First-principles data

According to MACE-MPA-0 (machine-learned potential), the (010) facet of α-Bi2O3 (4.0 Å film) has a surface energy σ of 0.24 J m-2.
According to GGA-PBEsol, the (11-20) facet of AgInSe2 [P3m1] (8.6 Å film) has a surface energy σ of 0.18 J m-2.